Calculated properties

Calculations on a Ga atom (bonded to 3 O at 1.89 to 1.92 Å and 1 In at 2.71 Å; 1.8 Å from the defect's centre; 1.2 Å into the amorphous In3GaZn2O8 from the interface) at an O vacancy (charge 0; 1.1 Å into the amorphous In3GaZn2O8 from the interface) in a stack of a-Al<sub>2</sub>O<sub>3</sub> on a-In<sub>3</sub>GaZn<sub>2</sub>O<sub>8</sub> with HSE (remark: one small model of the interface; includes a wider rearrangement of the stack; atoms move off their sites) yield a ground-state IAO charge of Ga of 0.81 e.
With HSE, we obtain for a Ga atom (bonded to 6 O at 1.89 to 2.29 Å; 3.3 Å from the defect's centre; 0.2 Å into the amorphous InGaZn4O7 from the interface) at an O vacancy with added NH (charge +6; 1.6 Å into the amorphous InGaZn4O7 from the interface) in a stack of a-HfO<sub>2</sub> on a-InGaZn<sub>4</sub>O<sub>7</sub> (remark: one small model of the interface; includes a wider rearrangement of the stack; an unsure alignment; atoms move off their sites; the passivant doesn't stay bonded at the defect) a ground-state IAO charge of Ga of 0.97 e.